## TaSnSSe3 [P3m1, No. 156]
HSE06+D3(BJ) results
bulk modulus: 49 GPa

## Ga2AlP2As [I-4m2, No. 119], biaxially strained by -2.25% in the (001) plane
r2SCAN results
atomic volume: 21 A^3/atom